Simulation summary

La3Ru2Zn9 (C2/m), Y substituting for La (17-fold site), 1 in 6
functional: HSE06
substitution energy: -0.12 eV